formula  system  functional  ⁶⁹Ga quadrupole coupling constant [MHz]  spin density integrated over the atom's Voronoi cell [electrons]
GaN  iron-beryllium pair (Fe_{Ga}–Be_{i}), charge +1, spin 2, about Cs symmetry, nucleus: Ga with 4 N at 1.92 to 1.96 Å, 2.98 Å from the atom with the most spin, mean of 2 alike  r2SCAN on HSE06 geometries  6.04  0.010